Computed values

* aqueous cleavage of the Si-O bond of SiF2-O in the ring SiF2O(SiH2O)3 (a cluster model of SiO2) by water, associative route in pure H₂O, 3 explicit waters in addition to the reactants: r²SCAN-D4/SMD//B3LYP-D4 (remark: this method missed its lab check) Gibbs energy barrier at 25 °C (largest rise from the reactants or any minimum reached first) 38.4 kJ/mol, log10 of the Eyring rate per bond in s⁻¹ (25 °C, in pure water) 6.1
* amorphous mixed oxide of indium, gallium and zinc in the atomic proportions 10:1:1, O atom (bonded to 4 In at 2.11 to 2.30 Å), melt-quench model no. 4, without defects: r2SCAN (remark: such values missed their lab check; a learned potential made the glass) quadrupole coupling C_Q of ¹⁷O -2.25 MHz, field-gradient asymmetry η 0.16
* aqueous reaction HF + H14F2Si10 (SMILES F[Si]1(F)[SiH]2[SiH2][SiH]3[SiH2][SiH]([SiH2]2)[SiH2][SiH]1[SiH2]3) → H15F3Si10 (SMILES F[Si](F)(F)[SiH]1[SiH2][SiH]2[SiH2][SiH2][SiH2][SiH]([SiH2]2)[SiH2]1), pure water as a continuum only, non-dissociated solutes at 1 mol/L: r²SCAN-D4/SMD//B3LYP-D4 (remark: checked against only a few measurements; the continuum hydrates HF too weakly) Gibbs energy of reaction at 25 °C -107.3 kJ/mol
* amorphous In-Ga-Zn oxide (In:Ga:Zn = 1:3:2), Ga atom (neighbours O at 1.81, 1.85 and 1.85 Å; H at 1.64 Å; nearest metal Ga at 3.06 Å; 1.64 Å from the defect) at an O vacancy holding two H (charge 0; as two H on metals; the missing O was bonded to 2 Ga and 1 Zn; nearest metals Ga at 1.7 Å, Zn at 2.0 Å, Ga at 2.0 Å, Ga at 3.1 Å and In at 3.4 Å): r2SCAN (remark: not checked against measurements; a learned potential made the glass; with the core hole its sign may differ) initial-state Ga 1s binding-energy shift (relative to its element's mean in the defect-free film) 0.25 eV, initial-state Ga 1s binding-energy shift (relative to the same atom without the defect) 0.46 eV
* indium gallium zinc oxide (R3m, rhombohedral), magnesium atom occupying an indium lattice site (MgIn), ordered model, q = -1, n_def = 1×10²⁰ cm⁻³, without phonon-carrier scattering: r²SCAN + T-matrix and Boltzmann transport (remark: this method missed its lab check on dopants that give free carriers; the defect's scattering is probably a little low; the real, disordered material conducts heat much less well) mean phonon-defect scattering rate from the force-constant change alone (0.5 THz) 0.0056 ns⁻¹, mean phonon-defect scattering rate from the force-constant change alone (1 THz) 0.084 ns⁻¹, mean phonon-defect scattering rate from the force-constant change alone (1.5 THz) 0.37 ns⁻¹, mean phonon-defect scattering rate from the force-constant change alone (2 THz) 1.0 ns⁻¹, mean phonon-defect scattering rate from the force-constant change alone (3 THz) 27 ns⁻¹, mean phonon-defect scattering rate from the force-constant change alone (4 THz) 26 ns⁻¹
* bare Ru(0001), reaction [C6H17N2Si]* + Ti(NMe2)4 → NMe2* + [C6H17N2Si]Ti(NMe2)3* (Ti(NMe2)4 = tetrakis(dimethylamido)titanium) at a full inhibitor layer of bis(dimethylamino)dimethylsilane (bound by SiMe2(NMe2)2 → SiC6H17N2* + ½ H2; 1.9 per nm²), less one molecule per cell,, 1.57 nm² cell, gas at 10 Pa: transition-state theory on optB88-vdW//r²SCAN+rVV10 (remark: not checked against measurements; from a constrained structure, not a true saddle; the final products' energy is unknown; with estimated vibrations) log10 of the net rate per site in s⁻¹, ignoring competing reactions (150 °C) -22.8, log10 of the net rate per site in s⁻¹, ignoring competing reactions (250 °C) -19.5, log10 of the net rate per site in s⁻¹, ignoring competing reactions (350 °C) -17.5
* cubic Y2O3 (Ia-3), Sn on Y's site, charge -1, on the Y site with 6 O at 2.28 Å: r2SCAN Bader charge of O (mean over 3 atoms 2.4 Å from the defect's centre) -1.44 e, Bader charge of O (mean over 3 atoms 2.5 Å from the defect's centre) -1.43 e, Bader charge of Y (mean over 3 atoms 3.5 Å from the defect's centre) 2.19 e, Bader charge of Y (mean over 3 atoms 3.6 Å from the defect's centre) 2.19 e, Bader charge of Y (mean over 3 atoms 3.9 Å from the defect's centre) 2.19 e, Bader charge of O (mean over 2 atoms 4.4 Å from the defect's centre) -1.46 e
* one Y atom on a free-standing trigonal-prismatic (1H) MoS2 monolayer with two adjacent S top-bottom pairs missing, at the highest point of the minimum-energy path through the sheet: r²SCAN+rVV10 distance from the sheet's mid-plane 0.00 Å, Bader charge of Y 1.41 e, Hirshfeld moment of Y 0.01 μB, net spin moment 1 μB, shortest Y-Mo distance 2.27 Å, shortest Y-S distance 2.85 Å
* Ga2O3 in the amorphous state, O atom (bonded to 3 Ga; 2.27 Å from the defect) at an O vacancy (charge +2; the missing O was bonded to 3 Ga; nearest metals Ga at 1.7 Å, Ga at 2.0 Å, Ga at 2.0 Å, Ga at 3.0 Å and Ga at 3.5 Å): HSE06 on r²SCAN geometries (remark: such values missed their lab check; a learned potential made the glass; includes a lasting rearrangement of the glass) quadrupole coupling C_Q of ¹⁷O 6.18 MHz
* amorphous mixed oxide of indium, gallium and zinc in the atomic proportions 3:2:1, O atom (bonded to 3 In and 1 Ga at 1.87 to 2.40 Å), melt-quench model no. 1, without defects: r2SCAN (remark: such values missed their lab check; a learned potential made the glass) quadrupole coupling C_Q of ¹⁷O -2.51 MHz, field-gradient asymmetry η 0.35
* SiH2(NHtBu)2 adsorbed on 4H-SiC(0001), with one OH on each top Si atom, coverage 0.56 per nm², intact: r²SCAN+rVV10 (remark: an idealized termination) net Bader charge on the adsorbate 0.03 e, vacuum level shift on adsorption -0.05 eV
* MFM capacitor at 0 V (ferroelectric: tetragonal P4mm PbTiO3 (001), both electrodes: Pt (001)), 16 cation planes thick, ending in TiO2 below and PbO above, fcc Pt strained to fit the film, abrupt single-domain model: r²SCAN+rVV10 (remark: not checked against measurements) lower principal strain of the electrode to fit the film (positive if tensile) -1.4 %, higher principal strain of the electrode to fit the film (positive if tensile) -1.4 %
* wurtzite AlN doped with 8.33% In on the cation sites, film orientation (0001), -3% biaxial strain, single quasi-random Al44In4N48 supercell, mono-domain: LDA (remark: not checked against measurements) elastic constant C11 427 GPa, elastic constant C12 184 GPa, elastic constant C13 119 GPa, elastic constant C33 448 GPa, elastic constant C44 94 GPa
* Zn(C2H5)2(ads) on Zn-precovered Ir(111) with an Zn areal density of 15.5 × 10^14 cm⁻², periodic surface cell of 1.03 square nanometres: rev-vdW-DF2 shortest bond from adsorbate Zn to surface Zn 2.67 Å, Zn-C bond length within the adsorbate 2.02 Å, C-C bond length within the adsorbate 1.53 Å
* sapphire (alumina), aluminum vacancy defect (VAl), charge -2, spin 1/2, about C1 symmetry, nucleus: O with 4 Al at 1.86 to 2.04 Å, 2.5 Å from the atom with the most spin: HSE06 isotropic ¹⁷O hyperfine coupling a -16.2 MHz, axial ¹⁷O hyperfine coupling b (A∥ = a + 2b) -18.6 MHz, net spin on the atom (in its Voronoi cell) 0.104 electrons, net s spin on the atom (in its PAW sphere) 0.003 electrons, net p spin on the atom (in its PAW sphere) 0.093 electrons
* organosilicate glass (SiCOH) with CH2 as a quarter of its bridges (modelled as Si32C16O48H32), reaction Si-C + NH3 → Si-NH2 + H-C of one molecule with one Si-C bond, at one 1.86 Å bond picked for a low transition state, with the attacked Si bonded to 2 O and 2 C, and the leaving C to 2 H and 2 Si at angles of 105°, 106° and 126° to the bond, with the molecule beside it, before it reacts: r²SCAN+rVV10 (remark: the glass is a bond-switching model) Bader charge of the attacked Si 3.04 e, Bader charge of the leaving C -1.48 e, Bader charge of the molecule's N -1.18 e, Bader charge of the transferred H 0.39 e
* amorphous mixed oxide of indium, gallium and zinc in the atomic proportions 4:2:3, In atom (bonded to 5 O at 2.05 to 2.25 Å) (the higher in coupling of 2 such), melt-quench model no. 6, without defects: r²SCAN with semicore states (remark: such values missed their lab check, which had only other elements; a learned potential made the glass) quadrupole coupling C_Q of ¹¹⁵In 234 MHz
* 2H-molybdenum disulfide, silicon atom occupying a sulfur lattice site (SiS): G₀W₀@r²SCAN + r²SCAN+rVV10 relaxation energies (remark: not converged with the cell's size; not checked against measurements) transition level above valence band (-1/-2) 1.16 eV
* wurtzite ZnO doped with 25% Cd on the cation sites, film orientation (0001), +1% biaxial strain, single quasi-random Zn36Cd12O48 supercell, mono-domain: r2SCAN (remark: not checked against measurements) piezoelectric constant e33 1.54 C/m², piezoelectric constant e31 -0.57 C/m², piezoelectric constant e15 -0.47 C/m², piezoelectric constant e31,f of a clamped film -1.55 C/m²
* β-silicon nitride, platinum in an interstitial position (Pt_{i}), charge -1, spin 1/2, about C3h symmetry, nucleus: Si with 4 N at 1.72 to 1.74 Å, 3.97 Å from the atom with the most spin, mean of 6 alike: HSE06 (remark: this charge is never the stable one) net spin on the atom (in its Voronoi cell) 0.003 electrons, net p spin on the atom (in its PAW sphere) 0.001 electrons, net d spin on the atom (in its PAW sphere) 0.001 electrons
* titanium adatom on copper (110): transition-state theory on PBEsol with r²SCAN+rVV10's prefactor (remark: the same calculation in r2SCAN+rVV10 missed its lab check on barriers; the adatom is metastable, as it's lower once it enters or rearranges the surface; only a scale, as the barrier is under 3 kT) rate per path of hopping in the easiest direction (400 °C) 2.5e+11 s⁻¹
* Al–Rh pair (neutral atoms, isolated), spin-polarized (unrestricted), lowest state found: scalar-relativistic r²SCAN expectation value of S² (1.1 Å apart) 0.00, expectation value of S² (1.2 Å apart) 0.00, expectation value of S² (1.3 Å apart) 0.00, expectation value of S² (1.4 Å apart) 0.00, expectation value of S² (1.5 Å apart) 0.00, expectation value of S² (1.6 Å apart) 0.00
* reaction WSF3(g) + e⁻ → WF3⁺(g) + S⁻(g) + e⁻: CCSD(T)//ωB97X-D3(BJ) (remark: not checked against measurements; some of this molecule's thresholds have a large triples correction; a ground state's spin is unsure) thermochemical threshold energy at 0 K 11.39 eV
* H-covered RhAl(110) surface with Al/Rh termination (atomic H adlayer), periodic surface cell of 1.01 square nanometres: r²SCAN+rVV10//rev-vdW-DF2 (remark: not checked against measurements) mean formation energy per adsorbate (1.0 per nm², against H2(g)) -0.60 eV, mean formation energy per adsorbate (4.0 per nm², against H2(g)) -0.56 eV, mean formation energy per adsorbate (5.9 per nm², against H2(g)) -0.56 eV, mean formation energy per adsorbate (7.9 per nm², against H2(g)) -0.54 eV, mean formation energy per adsorbate (11.9 per nm², against H2(g)) -0.43 eV, mean formation energy per adsorbate (13.8 per nm², against H2(g)) -0.40 eV